Relaxed structures from a DFT study of the reaction Si2H6* → 2 SiH3* on Mo(321) precovered with 10.8 F per nm²

They can include metastable forms and reference structures, such as a clean host or a free molecule. Learned potentials proposed many of the starting structures, and made any amorphous part.

A slab (F12Mo66), relaxed in rev-vdW-DF2 with the first 30 atoms held:
78
Lattice="9.9571 0 0 -1.9914 11.1768 0 0 0 25" pbc="T T F"
Mo 0 0 6
Mo 7.966 1.863 6
Mo 5.974 3.726 6
Mo 3.983 5.588 6
Mo 1.991 7.451 6
Mo 0 9.314 6
Mo 2.987 0.532 6.841
Mo 0.996 2.395 6.841
Mo 8.961 4.258 6.841
Mo 6.97 6.121 6.841
Mo 4.978 7.983 6.841
Mo 2.987 9.846 6.841
Mo 5.974 1.065 7.683
Mo 3.983 2.927 7.683
Mo 1.991 4.79 7.683
Mo 0 6.653 7.683
Mo 7.966 8.516 7.683
Mo 5.974 10.379 7.683
Mo 8.961 1.597 8.525
Mo 6.97 3.46 8.525
Mo 4.978 5.322 8.525
Mo 2.987 7.185 8.525
Mo 0.996 9.048 8.525
Mo -0.996 10.911 8.525
Mo 3.983 0.266 9.366
Mo 1.991 2.129 9.366
Mo 0 3.992 9.366
Mo 7.966 5.854 9.366
Mo 5.974 7.717 9.366
Mo 3.983 9.58 9.366
Mo 6.985 0.808 10.225
Mo 5.009 2.672 10.204
Mo 3.005 4.523 10.196
Mo 1.007 6.386 10.194
Mo -0.992 8.259 10.214
Mo 6.975 10.122 10.223
Mo 4.025 6.899 11.049
Mo 2.028 8.779 11.039
Mo 0.037 1.309 11.099
Mo 8.012 3.174 11.115
Mo 6.027 5.044 11.074
Mo 0.038 10.626 11.057
Mo 4.999 0.012 11.857
Mo 2.99 1.879 11.897
Mo 1.012 3.739 11.919
Mo 8.958 5.579 11.902
Mo 6.963 7.459 11.885
Mo 4.984 9.32 11.879
Mo 3.979 4.233 12.676
Mo 1.955 6.132 12.685
Mo -0.018 7.916 12.702
Mo 7.948 0.475 12.81
Mo 5.94 2.331 12.767
Mo 7.935 9.783 12.789
Mo 1.102 1.135 13.435
Mo 2.948 8.598 13.446
Mo 4.946 6.723 13.488
Mo 1.012 10.38 13.472
Mo 8.986 2.94 13.559
Mo 6.977 4.893 13.554
Mo 3.99 1.55 14.348
Mo 0.166 5.443 14.332
Mo 2.16 3.677 14.43
Mo 7.954 7.211 14.353
Mo 5.906 8.956 14.391
Mo 3.911 10.831 14.37
F 8.259 1.332 14.738
F 6.09 3.307 14.684
F 3.872 4.94 14.743
F -0.868 10.558 14.675
F 0.637 2.335 15.127
F 8.394 4.124 15.196
F -0.651 6.671 15.805
F 5.088 0.722 15.91
F 3.212 2.62 15.905
F 1.327 4.812 15.939
F 7.133 8.278 15.914
F 5.054 10.028 15.915
